We ran r2SCAN+rVV10 on titanium vanadium sulfide (Ti2VS6) [#2] and found that its DOS at the Fermi level is 0.12 per eV per atom.